First-principles data

orthorhombic Ir2CoFe3 in Cmmm was studied in r2SCAN, where its K0 equals 229 GPa.
Within r2SCAN+U, trigonal Mo4Al2O9 in P-3 is found to have a K0 of 211 GPa.
Within PBEsol, SrSn2As2 in R-3m is found to have a K0 of 48 GPa.
Within r2SCAN, monoclinic TiAlYSrO6 in Pc is found to have a K0 of 196 GPa.
Experiment gives FeO (cubic wustite, Fm-3m) a bulk modulus of 155 GPa (single crystal, 298 K, adiabatic, nonstoichiometric Fe_xO, ultrasonic). Within r2SCAN, monoclinic FeO in P21/c is found to have a K0 of 167 GPa.
tetragonal ZrKRb2SeClF4 in P4mm was studied in r2SCAN, where its K0 equals 21 GPa.
Mg7Ga4 in P-6m2 was studied in r2SCAN, where its K0 equals 52 GPa.
Tl5Te2I in I4/mcm was studied in r2SCAN+rVV10, where its K0 equals 23 GPa.
Within r2SCAN, orthorhombic CuCa2O3 in Immm is found to have a K0 of 125 GPa.
Within r2SCAN, CuV8O20 in Amm2 is found to have a K0 of 67 GPa.
Within r2SCAN, monoclinic Ga5Fe3O12 in P21 is found to have a K0 of 194 GPa.
Within r2SCAN, orthorhombic Cu2Mn in Cmme is found to have a K0 of 125 GPa.
Within r2SCAN+rVV10, rhombohedral ZrYLiON2 in R3m is found to have a K0 of 135 GPa.
Within r2SCAN, hexagonal NbCrLi2O4 in P63/mmc is found to have a K0 of 153 GPa.
orthorhombic RhScB in Pbam was studied in r2SCAN, where its K0 equals 182 GPa.
Pt2Cr3O7 in P3 was studied in r2SCAN, where its K0 equals 210 GPa.
Within r2SCAN, orthorhombic Ti5SiSb2 in Pnma is found to have a K0 of 126 GPa.
Within r2SCAN+U, orthorhombic V2Fe4CdO12 in Cmce is found to have a K0 of 141 GPa.
orthorhombic ZnCu6O4 in I222 was studied in r2SCAN+U+rVV10, where its K0 equals 82 GPa.
Within r2SCAN+rVV10, monoclinic In4Mg3Te9 in C2 is found to have a K0 of 28 GPa.
Within r2SCAN+U, trigonal Ni2P2O7 in P-31m is found to have a K0 of 137 GPa.
monoclinic TaFeO4 in C2/m was studied in r2SCAN+U+rVV10, where its K0 equals 191 GPa.
cubic GaBa2SbO6 in Fm-3m was studied in r2SCAN, where its K0 equals 159 GPa.
Within r2SCAN, triclinic FeMnBi2O6 in P1 is found to have a K0 of 106 GPa.